Computed values

β-Si₃N₄(0001) surface with 6.0 NH₂ and 6.0 NH groups per nm², etch step (*N)2(*NH)Si(NH2) + HF(g) + HF(g) → (*N)2(*NH)SiF + HF(g) + NH3(g) (HF replacing NH2, with a second HF as the proton's relay), lateral cell area of 1.50 nm²; RPBE//r²SCAN+rVV10 (remark: not checked against measurements; a proton is already shared or passed in the adsorbed state); pre-reaction coadsorption energy of both molecules, negative when bound -0.99 eV
noncrystalline SiO₂ surface with 4.1 OH per 100 Å², etch step (*O)3SiF + HF(g) + MeOH(g) → (*O)2SiF2 + *OH + CH3OH(g) (HF breaking the Si-O back bond, with MeOH as the proton's relay), at the Si atom initially bonded to one F (1.58 Å) and three O (1.60, 1.61, 1.63 Å), 1.63 Å bond cleaved, 1.45 nm² surface cell; HSE06-D3(BJ)//r²SCAN+rVV10 with a CCSD(T) cluster correction (remark: not checked against measurements; one patch of a glass that a learned potential made; one site of one small amorphous model; the reference surface relaxed to a lower form; the surface is metastable, as it has a lower form); ΔE_ads of the co-adsorbed reactant pair (negative if favorable) -1.18 eV; energy of reaction for infinitely separated reactants and products -1.28 eV; ΔE (separated reactants → adsorbed products) -1.99 eV; desorption energy of the gas-phase product 0.70 eV